Simulation summary

| Compound | Space group | System | Theory | Remark | Result |
|---|---|---|---|---|---|
| NiCo2Si6 | P-3m1 | - | r2SCAN | - | average DOS within approximately ±0.4 eV of the Fermi level 0.208 states/eV per atom |
| Nb (niobium) | Im-3m | neutral H_i, 32-atom host supercell | rSCAN | doubtful | average DOS within approximately ±0.4 eV of the Fermi level 1.270 states/eV per atom |
| Co2Ir | P-3m1 | - | PBEsol | not the ground state | average DOS within approximately ±0.4 eV of the Fermi level 1.324 states/eV per atom; spin polarization near the Fermi level -24.49 %; maximum site-projected spin moment 1.624 Bohr magnetons |
| antiperovskite TlTi3C | - | neutral V_C, 35-atom host supercell | PBEsol | - | average DOS within approximately ±0.4 eV of the Fermi level 0.907 states/eV per atom |